{"formula": "one Mn adatom on unsupported graphene with a four-atom hole (a C and its three first neighbours) whose 6 dangling bonds are each passivated by one H", "case": "at the transition state for crossing the sheet", "xc": "r2SCAN+rVV10", "deformation energy of the sheet [eV]": 1.21}
{"formula": "single Mo atom on suspended single-layer 1T-SnS2 with one V_S in the top face", "case": "at the transition state for crossing the sheet", "xc": "r2SCAN+rVV10", "deformation energy of the sheet [eV]": 1.84}
{"formula": "one Sr atom on free-standing monolayer 1H-MoTe2 with two Te vacancies, one in each face and as close as they can be", "case": "at the transition state for passing through", "xc": "r2SCAN+rVV10", "deformation energy of the sheet [eV]": 1.98}